First-principles data

When Al$_3$O$_5$H (C2/c) is calculated with r2SCAN meta-GGA, the net magnetic moment is 0.0 μB/atom.
We ran HSE06 hybrid DFT on 8H-SiC (P6$_3$mc) and found that its net magnetic moment is 0.0 μB/atom.
We ran r2SCAN meta-GGA on In$_2$Li$_3$Se$_4$F (R$\bar{3}$m) and found that its net magnetic moment is 0.0 μB/atom.
When MgCaO$_2$ (P4/mmm) is calculated with r2SCAN meta-GGA, the net magnetic moment is 0.0 μB/atom.
When InAg$_2$As (P2$_1$) is calculated with r2SCAN+rVV10, the net magnetic moment is 0.0 μB/atom.
We ran r2SCAN+rVV10 on TaO2(NO3) (Cmcm) and found that its net magnetic moment is 0.0 μB/atom.
When Bi$_2$PdMn$_2$ (I4/mmm) is calculated with r2SCAN+rVV10, the net magnetic moment is 0.0 μB/atom.
When Ti$_3$Sc$_5$Mg$_4$S$_{16}$ (R$\bar{3}$m) is calculated with r2SCAN meta-GGA (remark: the magnetic order is undecided), the net magnetic moment is 0.1 μB/atom.
We ran r2SCAN+rVV10 on Ni$_3$ZnS$_4$ (Pmn2$_1$) and found that its net magnetic moment is 0.0 μB/atom.
When PtGaSi2 (I4/mmm) is calculated with r2SCAN meta-GGA, the net magnetic moment is 0.0 μB/atom.
We ran r2SCAN meta-GGA on Ir$_8$Co$_8$Sc$_6$Si$_7$ (Fm$\bar{3}$m) (remark: the magnetic order is undecided) and found that its net magnetic moment is 0.2 μB/atom.
When Sc$_2$Mg$_2$O$_5$ (Cmcm) is calculated with r2SCAN meta-GGA, the net magnetic moment is 0.0 μB/atom.
When AgNOF$_4$ (P2$_1$/c) is calculated with HSE06 hybrid DFT, the net magnetic moment is 0.0 μB/atom.
When Cu$_2$NiW (P4/nmm) is calculated with r2SCAN meta-GGA, the net magnetic moment is 0.0 μB/atom.
When ZrScO$_3$ (R32) is calculated with r2SCAN meta-GGA, the net magnetic moment is 0.0 μB/atom.
When IrMgBa$_2$O$_6$ (P$\bar{3}$m1) is calculated with r2SCAN meta-GGA (remark: the magnetic order is undecided), the net magnetic moment is 0.0 μB/atom.
When Al$_2$C (P$\bar{3}$) is calculated with r2SCAN meta-GGA, the net magnetic moment is 0.0 μB/atom.
We ran r2SCAN meta-GGA on Pt$_5$NiBa$_3$ (P$\bar{3}$m1) and found that its net magnetic moment is 0.0 μB/atom.
When Pd$_2$IrFe$_3$ (Cmmm) is calculated with r2SCAN meta-GGA, the net magnetic moment is 0.0 μB/atom.
When Fe$_4$CoB$_{12}$N$_{12}$Se$_3$S$_2$ (C2/m) is calculated with r2SCAN meta-GGA, the net magnetic moment is 0.1 μB/atom.
When Zn$_2$TeS (P$\bar{4}$m2) is calculated with r2SCAN+rVV10, the net magnetic moment is 0.0 μB/atom.
We ran r2SCAN meta-GGA on Al$_4$Fe$_3$V (I4/mmm) and found that its net magnetic moment is 0.0 μB/atom.
When MnAlZrO5 (P21/c) is calculated with r2SCAN+U, the net magnetic moment is 0.0 μB/atom.
When Sc2Re (C2/m) is calculated with r2SCAN meta-GGA (remark: the magnetic order is undecided), the net magnetic moment is 0.0 μB/atom.